Simulation summary

| Formula | Space group | Functional | Remark | Spin contribution to the Ho magnetic moment [Bohr magnetons] | experimental value |
|---|---|---|---|---|---|
| hcp Ho | P63/mmc | HSE06 hybrid DFT | 4f moments left out | 0.38 | ordered moment = 9.7 μB (for Ho, neutron diffraction) |